Q: What does r2SCAN meta-GGA give for a hydroxyl's H at an O vacancy holding two H (charge +2) in amorphous phase of In-Ga-Zn-O with 1:2:1 cation stoichiometry (remark: such values missed their lab check, which had only other elements; a learned potential made the glass; some sites include a lasting rearrangement of the glass)?
A: The average absolute value of C_Q(²H) across 8 sites is 0.229 MHz, the min abs(C_Q) for ²H over 8 sites is 0.137 MHz, the ²H quadrupole coupling e²qQ/h (C_Q), largest magnitude among 8 sites is 0.306 MHz and the ²H NQCC (C_Q) magnitude scatter (1σ, N = 8 sites) is 0.057 MHz.

Task: estimate the r2SCAN meta-GGA result for an H on metal at an O vacancy holding one H (charge +1) in amorphous InZnO_x (In/Zn = 1/2) (remark: such values missed their lab check, which had only other elements; a learned potential made the glass; some sites include a lasting rearrangement of the glass).
Answer: average absolute value of C_Q(²H) across 21 sites 0.047 MHz, min abs(C_Q) for ²H over 21 sites 0.028 MHz, ²H quadrupole coupling e²qQ/h (C_Q), largest magnitude among 21 sites 0.064 MHz, ²H NQCC (C_Q) magnitude scatter (1σ, N = 21 sites) 0.010 MHz, average absolute quadrupolar coupling constant C_Q of H-2, 4 sites bonded to 1 In and 1 Zn 0.046 MHz and average absolute quadrupolar coupling constant C_Q of H-2, 4 sites bonded to 1 In and 2 Zn 0.040 MHz

Q: What does LAK on r2SCAN geometries give for a hydroxyl's H at interstitial H (charge +1) in amorphous InZnO_x (In/Zn = 2/1) (remark: such values missed their lab check, which had only other elements; a learned potential made the glass; some sites aren't minima in HSE06; some sites include a lasting rearrangement of the glass)?
A: The average absolute value of C_Q(²H) across 32 sites is 0.233 MHz, the min abs(C_Q) for ²H over 32 sites is 0.139 MHz, the ²H quadrupole coupling e²qQ/h (C_Q), largest magnitude among 32 sites is 0.304 MHz, the ²H NQCC (C_Q) magnitude scatter (1σ, N = 32 sites) is 0.042 MHz, the ⟨abs(C_Q)⟩ of ²H over 5 sites whose O is bonded to 2 In is 0.209 MHz and the mean abs(C_Q) for ²H over the 10 sites whose O is coordinated to 2 In + 1 Zn is 0.225 MHz.